Task: estimate the LAK on r2SCAN geometries result for a Ga atom (bonded to 4 O; 3.40 Å from the defect) at an O vacancy (charge +2; the missing O was bonded to 1 In, 1 Ga and 1 Zn; nearest metals In at 1.7 Å, Zn at 2.1 Å, Zn at 3.0 Å, Ga at 3.1 Å and Ga at 3.4 Å) in InGaZnO4 with an amorphous structure (remark: such values missed their lab check; a learned potential made the glass; includes a lasting rearrangement of the glass).
Answer: C_Q (e²qQ/h) of ⁷¹Ga -13.9 MHz